Simulation summary

crystal; space group; case; measured; theory; remark; result
AlN; F-43m; Hf substituting for Al, 6.25% Hf; -; r2SCAN; -; "cell parameter a 4.407 Å; average distance from the impurity site to the 4 nearest atoms 2.044 Å; atomic volume change ΔΩ/Ω_0 2.538 %"
Ba3Cd4Au4; Immm; -; -; PBEsol; -; formation energy from the elements -0.53 eV/atom
Mg4La2PtAg(010); Amm2; d_slab = 11.0 Å; -; HISS; -; DOS within ~0.2 eV of E_F 0.559 states/eV per atom
ordered Sn0.75Si0.25O2; Immm; neutral O_i, 36-atom supercell, referenced to the pure elements; -; MACE-MPA-0+D3(BJ) (machine-learned potential); -; defect formation enthalpy ΔH_f 2.03 eV
SrMg6La5; C2/m; neutral Mg vacancy (next to 6 La, 6 Mg and 2 Sr), 24-atom cell, from the pure elements; -; r2SCAN; -; defect formation enthalpy ΔH_f 1.11 eV
La8FeGa2; P-1; Ba_La (next to 4 Ga and 10 La), sublattice concentration 1/24; -; r2SCAN+rVV10+SOC; doubtful: it includes the strain energy of another functional's geometry; ΔE_sub 0.41 eV
FeCo4; I4/m; (100) surface, 9.4 Å film; -; WC; -; net spin moment 1.98 μB per atom
ScZrTe; P4/nmm; (101) surface, 10.9 Å film; -; HSE06; -; calculated electronic band gap 0.00 eV
Pt2SSe3; P21/m; sheet, 1 layer; -; r2SCAN+D3(BJ); -; ionization energy 6.08 eV
ordered Cd0.25Zn0.75Te(11-20); R3m; d_slab = 6.5 Å; -; HSE06; -; "average nearest-neighbor distance 2.637 Å; vertical distance between the film's topmost and bottommost nuclei 5.050 Å; smallest interatomic separation 2.594 Å"
Sn4GeS5Se5; -; sheet; -; HSEsol; doubtful; EA 5.52 eV
Ti2Ni; I4/mcm; neutral N interstitial, 24-atom cell; -; r2SCAN; -; DOS within ~0.4 eV of E_F 1.233 states/eV per atom
Ti3NbRu4; P4/mmm; neutral B_i, 32-atom supercell, referenced to the pure elements; -; HSE06; doubtful: it includes the strain energy of another functional's geometry; defect formation enthalpy ΔH_f 0.22 eV
Rh2P2SeS; P21; -; -; PBEsol; doubtful; harmonic average of the effective mass of holes over crystal directions 0.389 m0
ScBiS3(100); P21/m; d_slab = 12.2 Å; -; PET-OMat-S (machine-learned potential); -; E_surf 0.53 J/m²
ordered Zr0.625Ti0.375N; P4/mmm; -; -; SevenNet-0 (machine-learned potential); -; "C44 80.75 GPa; Voigt-Reuss-Hill Poisson ratio ν_VRH 0.327"
MgLaNi2P2; P-3m1; -; -; r2SCAN+rVV10; -; formation energy from the elements -0.97 eV/atom
BaTeI; Immm; -; -; EV93; -; harmonic average of the effective mass of holes over crystal directions 1.506 m0
D019 MoCo3; P63/mmc; In substituting for Mo, 1 in 6; -; r2SCAN+rVV10; -; "DOS within ~0.4 eV of E_F 0.798 states/eV per atom; DOS spin polarization near E_F -23.15 %; total spin moment m_s of the cell 9.249 μ_B; largest atomic spin magnetic moment 0.800 μ_B"
Hf3SiN; -; (110) film, about 10 Å thick (on the ordered crystal's own axes), with Zr for the outermost Hf; -; PBEsol; -; work function 3.47 eV
PdCu; R-3m; neutral Cu vacancy, 32-atom cell; -; r2SCAN; -; DOS within ~0.4 eV of E_F 0.548 states/eV per atom
Sn4PtS9Se; P3m1; neutral Sn vacancy (site 3 of 4), 45-atom cell, from the pure elements; -; HSE06+D3(BJ); doubtful: it includes the strain energy of another functional's geometry; defect formation enthalpy ΔH_f 3.59 eV
CaF2; Fm-3m; Zn substituting for Ca, 1 in 8; undoped CaF2 (fluorite, Fm-3m): band gap 12.2 eV (low temperature); r2SCAN; -; "calculated largest gap near E_F 7.095 eV; calculated energy gap between occupied and unoccupied states 7.095 eV"
ordered Si0.5Ge2.5C2; Cm; -; -; MS2; doubtful: it includes the strain energy of another functional's geometry; E_mix (ref. Ge3C2 and Si3C2, both Imm2) -25.95 meV per atom
U2Ru2Sn; P4/mbm; Bi_Sn, sublattice concentration 1/6; -; r2SCAN; -; "cell parameter a 7.551 Å; c-axis length 3.461 Å; average distance from the impurity site to the 4 nearest atoms 2.985 Å; atomic volume change ΔΩ/Ω_0 0.494 %"
AgInS2; R3m; neutral In vacancy, 28-atom cell, from the pure elements; -; r2SCAN; -; defect formation enthalpy ΔH_f 4.32 eV
Y3BiO7; Cmcm; S substituting for O (site 3 of 4), 1 in 28; -; r2SCAN; -; "cell parameter a 7.697 Å; unit-cell parameter b 10.71 Å; c-axis length 7.621 Å; average distance from the impurity site to the 4 nearest atoms 2.572 Å; atomic volume change ΔΩ/Ω_0 3.051 %"
NbW3Pt2Al6; R3m; -; -; PBEsol+DMFT; -; "max. long-lived d moment (PM state) 0.070 μ_B; largest instantaneous d-shell moment m_inst 1.731 μ_B; mass enhancement m*/m 1.018"
K3YCl6; R-3; neutral Ne_i, 30-atom supercell, referenced to the pure elements; -; PET-OMat-S (machine-learned potential); doubtful: the cell, or its vacuum, may be too small for this result; defect formation enthalpy ΔH_f 0.54 eV
Al2Si2S5O; Cm; -; -; HSE06; -; average volume per atom 17.5 Å³ per atom
AlB2-type ZrB2; -; Ag_Zr, sublattice concentration 1/8; -; r2SCAN+SOC; -; DOS within ~0.4 eV of E_F 0.153 states/eV per atom
La2Sc2Ge2N; I4/mmm; -; -; r2SCAN; -; "cell parameter a 4.401 Å; c-axis length 16.01 Å"